crystal & space group & system & functional & nearest-neighbour distance d$_{NN}$ of Ge (neighbour: As), charge +4 [angstrom] & magnitude of the Ge displacement from its lattice site for defect charge +4 [angstrom] \\
\hline
monoclinic As2Se3 & P21/c & Ge on Se's site, on the 4e site with 2 As neighbours at a mean 2.43 Å & HSE06 & 2.58 & 1.92 \\